Computed values

r2SCAN predicts that an interstitial Mg atom in densified a-SiO2 (charge +1 e, most stable site in each amorphous cell, cell-averaged) (remark: this method missed its lab check; the glass is a bond-switching model; charge or spin leaves the guest in some cells) has a minimum interatomic distance to Mg of 1.89 Å. HSE06 gives a pair made of substitutional Zn and substitutional C (ZnSi–CSi) in diamond cubic elemental silicon (No. 227) (charge 0, spin 1, about C3v symmetry, nucleus: Si with 4 Si at 2.35 to 2.37 Å, 3.86 Å from the atom with the most spin, mean of 6 alike) (remark: the isotropic part lacks core polarization) a ²⁹Si A-tensor principal component of least magnitude of -4.36 MHz, a ²⁹Si hyperfine parameter A2 (principal values ordered by magnitude) of -4.56 MHz and a ²⁹Si HF tensor principal value Aii (largest in magnitude) of -12.1 MHz. scalar-relativistic r2SCAN gives an isolated system of one neutral argon atom and one neutral molybdenum atom (lowest electronic state found, interaction energy divided by the bare nuclear Coulomb repulsion) (remark: not checked against measurements) a screening function at r = 3.25 Å of 1.42e-05 and a screening function at r = 3.5 Å of 4.19e-06. r2SCAN gives a Zn atom (bonded to 4 O; 3.75 Å from the defect) at interstitial H (charge +1; as a hydroxyl; nearest metals Zn at 2.5 Å, Zn at 2.6 Å, In at 2.6 Å, In at 2.6 Å and In at 2.8 Å) in non-crystalline In–Ga–Zn oxide with [In]:[Ga]:[Zn] = 5:1:6 (remark: not checked against measurements; a learned potential made the glass; without the cell's charged background, about 0.2 eV higher per unit of positive charge; with the core hole its sign may differ) a Zn 1s XPS binding energy shift (initial-state approximation) referenced to the mean of all Zn sites in the defect-free film of -0.02 eV and a Zn 1s BE shift (initial state only, same atom, defective minus pristine) of 0.10 eV.